TS2 for the aqueous HCl cleavage of the W-N bond in the WO2(OH)-NHWO2OH cluster modelling an oxidized W nitride surface, 3 further explicit waters, etchant at 1 mol/L, its parts already together, a path on which the metal first binds the new group; at this point: W-N breaks; B3LYP-D4/C-PCM; W(central)–N(leaving) bond length 3.174 angstrom; imaginary-mode frequency νi (magnitude) 78 cm^-1